dissociation of adsorbed CH2CC into adsorbed CHCC and H on the Al/Ir-terminated IrAl(110) surface by rev-vdW-DF2 (remark: not checked against measurements) -> reaction energy (each species adsorbed separately) 0.58 eV
Si2N2O [Cmc21], Al on Si's site, charge +1, spin 1, about C1 symmetry, nucleus: N with 2 Si at 1.69 to 1.71 Å and 1 Al at 1.79 Å, 2.9 Å from the atom with the most spin by DD-PBE0 on HSE06 geometries -> isotropic ¹⁴N hyperfine coupling a 3.37 MHz, axial ¹⁴N hyperfine coupling b (A∥ = a + 2b) 1.51 MHz, quadrupole coupling eQVzz/h of ¹⁴N -1.35 MHz, net spin on the atom (in its Voronoi cell) 0.059 electrons
ion-pair production of Cl⁻ and the loosely bound complex [InO]⁺ from InOCl by electron impact in the gas phase by CCSD(T)//ωB97X-D3(BJ) (remark: not checked against measurements) -> thermochemical threshold energy at 0 K 8.62 eV
amorphous In-Ga-Zn-O (In:Ga:Zn = 2:1:3), O atom (bonded to 1 In and 3 Zn at 1.91 to 2.34 Å), melt-quench model no. 1, without defects by r2SCAN (remark: such values missed their lab check; a learned potential made the glass) -> quadrupole coupling C_Q of ¹⁷O -2.39 MHz, field-gradient asymmetry η 0.69
Al/Rh-terminated RhAl(110) with one Rh atom 2.3 Å below the surface replaced by Pt by rev-vdW-DF2 (remark: this method missed its lab check on pure metals) -> substitution energy (Pt taken from solid Pt, Rh returned to solid Rh) 0.07 eV, segregation energy (from the like site 4.3 Å deep, negative if this site is favored) -0.21 eV
amorphous InGaZnO4 of low density (5.24 g/cm³), O atom (neighbours Ga at 1.85 Å (which has 4 O), Zn at 1.94 Å (4 O), In at 2.15 Å (4 O); 2.47 Å from the defect) at an O vacancy (charge +2; the missing O was bonded to 1 In, 1 Ga and 1 Zn; nearest metals In at 2.3 Å, Zn at 2.4 Å, Ga at 2.8 Å, In at 3.1 Å and Ga at 3.4 Å) by r2SCAN with half a core hole (remark: such values missed their lab check; a learned potential made the glass) -> shift of the onset of the O K-edge absorption (relative to the same atom without the defect) -0.34 eV, shift of the centroid of the O K-edge absorption (relative to the same atom without the defect) -0.14 eV
bare Mo(110), ordered monolayer of the sulfonic acid C12H26O3S (R-SO3H → RSO3* + ½ H2, R = dodecyl), 4.09 molecules per nm², 2 per cell by r2SCAN+rVV10 on rev-vdW-DF2 geometries (remark: not checked against measurements) -> reaction energy per molecule (from the uncoated surface and the gas, negative if favourable) -3.66 eV, work function of the uncoated surface 4.77 eV
amorphous In-Ga-Zn-O (In:Ga:Zn = 2:1:2), O atom (bonded to 2 In, 1 Ga and 1 Zn; to 1 In, 1 Ga and 1 Zn without the defect; 3.12 Å from the defect) at an O vacancy (charge +2; the missing O was bonded to 2 In and 2 Zn; nearest metals Zn at 1.8 Å, In at 2.3 Å, Zn at 2.9 Å, In at 2.9 Å and Zn at 3.2 Å) by LAK on r2SCAN geometries (remark: such values missed their lab check; a learned potential made the glass) -> quadrupole coupling C_Q of ¹⁷O 2.28 MHz
SiOCH model surface of methylated a-SiO2 (2.8 Si-CH3/nm², 1.4 OH/nm²), reaction O-H* + Mo(C6H6)2 → O-Mo(C6H6)(C6H6·H)*, surface cell area 1.45 nm² by optB88-vdW//r2SCAN+rVV10 (remark: not checked against measurements; a structure isn't fully relaxed; one patch of a glass that a learned potential made; the slab may have a lower form) -> reaction energy (from the separated reactants to the adsorbed products) -0.75 eV
C-type Sc2O3, arsenic replacing oxygen (As_O), growth conditions chosen to minimise the dopant's formation energy, chemical potentials of 0 eV (As) and -4.31 eV (O) referenced to the elements by r2SCAN with HSE06 band edges (remark: not checked against measurements) -> formation energy with Fermi level at valence band top (charge +3) -4.07 eV, formation energy with Fermi level at valence band top (charge +2) -0.76 eV, formation energy with Fermi level at valence band top (charge +1) 1.11 eV, formation energy with Fermi level at valence band top (charge 0) 4.61 eV, formation energy with Fermi level at valence band top (charge -1) 8.09 eV, formation energy with Fermi level in mid gap 3.96 eV
gas-phase dissociative ionization e⁻ + Ru(allyl)(CO)2 → Ru(CO)2 + allyl⁺ + 2 e⁻ by PBE0-D3(BJ)//ωB97X-D3(BJ) (remark: not checked against measurements) -> thermochemical threshold energy at 0 K 11.33 eV
amorphous In-Ga-Zn-O (In:Ga:Zn = 5:1:6), O atom (bonded to 1 In and 3 Zn; 3.54 Å from the defect) at an O vacancy (charge +2; the missing O was bonded to 2 In and 1 Zn; nearest metals Zn at 2.1 Å, In at 2.4 Å, In at 2.4 Å, Zn at 3.0 Å and In at 3.3 Å) by r2SCAN (remark: not checked against measurements; a learned potential made the glass; includes a lasting rearrangement of the glass; without the cell's charged background, about 0.2 eV higher per unit of positive charge; with the core hole its sign may differ) -> initial-state O 1s binding-energy shift (relative to its element's mean in the defect-free film) 0.61 eV, initial-state O 1s binding-energy shift (relative to the same atom without the defect) 0.17 eV
vapor-phase ligand metathesis of Al(CH3)2Cl with Al(C2H5)3 giving Al(C2H5)(CH3)Cl and Al(C2H5)2(CH3) by PBE0-D3(BJ)//ωB97X-D3(BJ) (remark: not checked against measurements) -> reaction enthalpy at 298 K -0.9 kJ/mol
C2H2(ads) → CHC(ads) + H(ads) on NiSi(010) (Ni/Si termination, b < a < c) by harmonic transition-state theory on rev-vdW-DF2 (remark: this method missed its lab check on barriers) -> log10 of the forward rate constant in s⁻¹ (200 °C) -0.6, log10 of the forward rate constant in s⁻¹ (300 °C) 1.9, log10 of the forward rate constant in s⁻¹ (400 °C) 3.6, log10 of the backward rate constant in s⁻¹ (300 °C, per site at unit coverages) 6.3, log10 of the reaction probability per collision from the gas (300 °C) 0.0
gas-phase reaction CH3CHCHC(CH3)O → CH3CHCHCO + CH3 by ωB97M-V//PBE0-D3(BJ) -> reaction enthalpy at 298 K 353.0 kJ/mol
post-reactive complex for GaF3 + AlH3 → GaHF2 + AlH2F (ligand exchange, gas phase), calculated as a singlet by r2SCAN-D4//ωB97X-D3(BJ) (remark: not checked against measurements) -> enthalpy at 298 K relative to the separated reactants -325.0 kJ/mol
interface-adjacent O vacancy for o-HfO2(100) on a-SiO2, 0.7 Å into the orthorhombic HfO2 from interface 1, total charge 0, reaction: among the atoms of the O vacancy + H2, a step that breaks O-Si and forms Hf-O and Hf-H by RPBE (remark: one path at one site in one model; not checked against measurements) -> energy of the final state relative to the neutral site alone and H2 in the gas -0.89 eV
corundum (Al2O3), chromium interstitial (Cr_i) by r2SCAN with HSE06 band edges (remark: a lower state may be missing; less sure for a partly filled d or f shell; the host's gap may be too narrow) -> transition level above valence band (+2/+1) 5.80 eV, transition level below conduction band (+2/+1) 2.31 eV, transition level above valence band (+1/0) 7.03 eV, transition level below conduction band (+1/0) 1.08 eV
amorphous In-Ga-Zn oxide (In:Ga:Zn = 4:2:3), O atom (bonded to 2 In and 1 Ga at 1.88 to 2.22 Å), defect-free, quenched sample 5 by LAK on r2SCAN geometries (remark: such values missed their lab check; a learned potential made the glass) -> quadrupole coupling C_Q of ¹⁷O 4.78 MHz
vacuum-separated Hf0.5Zr0.5O2 (001) slab containing 6 cation layers and constructed from the monoclinic structure (space group P21/c), layered Hf/Zr ordering, 1 adsorbed HF per face, 27 Å² surface cell by HSE06 on r2SCAN+rVV10 geometries (remark: not checked against measurements; sensitive to the arrangement of H; the k-mesh can miss a band edge) -> electron affinity (from the bulk band edge, face with the higher vacuum level) 3.21 eV, electron affinity (from the bulk band edge, face with the lower vacuum level) 3.11 eV
the reaction CN* → C* + N* on Ru(10-11) by r2SCAN+rVV10//rev-vdW-DF2 (remark: the same calculation in rev-vdW-DF2 missed its lab check) -> activation barrier from the adsorbed reactant 1.21 eV
the gas-phase ion-pair formation e⁻ + PdBr2 → PdBr⁺ + Br⁻ + e⁻ by B2GP-PLYP-D3(BJ)//ωB97X-D3(BJ) (remark: not checked against measurements) -> thermochemical threshold energy at 0 K 8.05 eV
the reaction CH3CO* → CH3C* + O* on Ir(111) by rev-vdW-DF2 -> C-O distance in the transition state (breaking bond) 1.90 Å, magnitude of the transition state's imaginary frequency (rigid slab) 495 cm-1, net Bader charge on the adsorbate in the transition state -0.68 e, zero-point correction to the forward barrier -0.07 eV
amorphous In-Ga-Zn-O (In:Ga:Zn = 10:1:1), O atom (bonded to 2 In and 1 Ga; 2.36 Å from the defect) at an O vacancy holding one H (charge +1; as H on metal; the missing O was bonded to 2 In, 1 Ga and 1 Zn; nearest metals In at 2.1 Å, Zn at 2.2 Å, In at 2.2 Å, Ga at 2.4 Å and In at 3.6 Å) by LAK on r2SCAN geometries (remark: such values missed their lab check; a learned potential made the glass) -> quadrupole coupling C_Q of ¹⁷O 4.03 MHz